First-principles data

Formula, Symmetry, Case, Theory, Remark, Result
Nb3In, Pm-3n, -0.5% biaxial strain in the (110) plane, LDA (VWN), -, mean density of states in a window of roughly ±0.2 eV centred on EF 1.575 states/eV per atom
Li2CaMgBr6, #146, -, EV93, doubtful, conduction-band effective mass 1.27 m_e